HSE06 hybrid DFT gives P substituting for S (5-fold site) in In3S4 (P-1) (1 in 20) (remark: doubtful: the cells may differ in a second way, such as a distortion that only some of them made, so their differences needn't come from the stated change) a substitution energy of 0.45 eV.

PET-MAD-S 1.6 (machine-learned potential) predicts that aluminum incorporated on the gallium sublattice in Ga₄GeSb₂Te (I4̄2m) (on 1 of 16 sublattice sites) has a substitution energy of -0.02 eV.

HSE06 hybrid DFT gives Ag substituting for Zn in Ba3Zn2P4 (C2/m) (1 in 8) (remark: doubtful: it includes the strain energy of another functional's geometry) a substitution energy of 0.96 eV.

PET-OMat-S (machine-learned potential) predicts that Hg substituting for Mg in MgLa2Cu4Si3 (P-4m2) (1 in 4) has a substitution energy of 0.40 eV.